We ran PBEsol on Mo2WTaC4 [Pmm2] and found that its θD from elastic constants is 655.7 K.
When FeBiB2O6 [R-3] is calculated with PET-OMat-S (machine-learned potential) (remark: not the ground state), the bulk modulus B is 142 GPa.
When TlCdAsSe [R3m] is calculated with PBEsol0, the calculated direct band gap is 0.563 eV.
We ran PET-OMat-S (machine-learned potential) on CoTe5 [P2/m] (at 2 GPa) (remark: doubtful) and found that its volume is 27.8 Å3/atom.
When Ru3As2P10 [P1] is calculated with r²SCAN, the CBM effective mass is 0.45 m0.
We ran PBEsol on PdPt2 [I4/mmm] and found that its N(E) within ~0.2 eV of EF is 1.880 states/eV per atom, its Fermi velocity averaged over the Fermi surface is 3.426 10⁵ m/s, its directionally averaged bare plasma frequency is 7.695 eV, its basal-plane Drude plasma energy ħω_p is 7.721 eV, its intraband plasma energy for polarisation parallel to the c axis is 7.643 eV and its orientation-averaged ρλ product is 4.039 10⁻¹⁶ Ω m².
We ran r2SCANh on Pb7S2SeTe4 [R3m] and found that its volume is 31.4 Å3/atom.
When CdAg2GeS2Te2 [Fmm2] is calculated with PET-OMat-S (machine-learned potential), the wavenumber of the lowest-lying optical phonon at the Brillouin zone centre (negative if imaginary) is 21.29 cm-1.
We ran LDA on MoZnN2 [P63mc] (+3% biaxial strain in (10-10), no Poisson relaxation) and found that its N(E) within ~0.2 eV of EF is 0.052 states/eV per atom.
When MgCaNa2As2 [P-4m2] is calculated with HSE06, the calculated direct band gap is 1.704 eV.
When Al2AgCuCo4 [Cmmm] is calculated with optB88-vdW, the N(E) within ~0.2 eV of EF is 1.249 states/eV per atom, the spin polarisation of the electronic states near the Fermi level is -72.52 % and the largest single-site spin moment (m_max) is 1.006 μ_B.
We ran HSE06 on AgBa4 [Pm-3m] and found that its volume is 60.6 Å3/atom.
When TlCs4I4Cl [I4] ([100] axis strained uniaxially by +1.6%) is calculated with DD-RSH-CAM, the calculated band gap Eg is 6.17 eV.
When LiK2CsCl4 [Cmmm] is calculated with PBEsol, the volume is 28.6 Å3/atom.
We ran PBEsol on Mn3V6Ti2Hf [Immm] (-2.4% biaxial strain parallel to (001)) (remark: without LO-TO splitting) and found that its highest optical phonon frequency at Γ is 317 cm-1.
We ran r2SCAN+SOC on TaW2Ru2 [I4/mmm] and found that its N(E) within ~0.2 eV of EF is 0.998 states/eV per atom.
When Si2Te [Cmcm] (P = 8 GPa) is calculated with rVV10, the wavenumber of the lowest-lying optical phonon at the Brillouin zone centre (negative if imaginary) is 15.15 cm-1.
We ran PBEsol+D3(BJ) on Hg3La2Sr [P4/mmm] and found that its N(E) within ~0.2 eV of EF is 0.965 states/eV per atom.
We ran TASK on NbSrO3 [R-3c] and found that its reflectivity at 589 nm is 79.24 %, its n(589 nm) is 0.140, its extinction coefficient k at 589 nm is 1.181, its n(193 nm) is 2.331 and its extinction coefficient k at 193 nm is 0.970.
When ZnCa2O2Br2 [C2/m] is calculated with HSE06, the CBM effective mass is 0.36 m0.
We ran BEEF-vdW on Cu2MgSiSe4 [I-42m] and found that its hole effective mass (harmonic mean over directions) is 0.354 m0.
We ran vdW-DF2 on CuLaO2 [Pmma] and found that its hole effective mass (harmonic mean over directions) is 1.297 m0.
When Tl2MgCaCl6 [R-3] is calculated with r²SCAN, the volume is 27.0 Å3/atom.
We ran r²SCAN on CdMgSeS [P1] and found that its average nearest-neighbor distance around Se (CN = 4) is 2.633 Å.
We ran optB88-vdW on TaVC [P21/m] and found that its volume is 12.6 Å3/atom.
When Au2MgCa [P4/mmm] is calculated with MS-B86bl, the N(E) within ~0.2 eV of EF is 0.393 states/eV per atom and the Fermi velocity averaged over the Fermi surface is 8.385 10⁵ m/s.
We ran r²SCAN on Cu2Ni3W [P4/mmm] and found that its formation energy is 0.07 eV/atom.
When WLuN3 [Pm] is calculated with PET-MAD-S 1.6 (machine-learned potential), the formation energy is -1.16 eV/atom.
When Ni2SnSb [P-6m2] (+2.4% biaxial strain in the (0001) plane, other dimensions held) is calculated with PBEsol, the (ρλ)_ab is 8.052 10⁻¹⁶ Ω m², the ρλ along the c-axis is 18.15 10⁻¹⁶ Ω m², the strain energy Es is 16.60 meV/atom and the direction-averaged in-plane stress σip (positive for tension) is 6.354 GPa.
We ran HSE06 on MgBa2 [I4/mmm] and found that its bulk modulus B is 12 GPa.
When Cd2Ge [Fm-3m] is calculated with LDA, the volume is 22.0 Å3/atom.
When Pt4Ge4TeS3 [R3] is calculated with PET-MAD-S 1.6 (machine-learned potential), the formation energy is -0.60 eV/atom.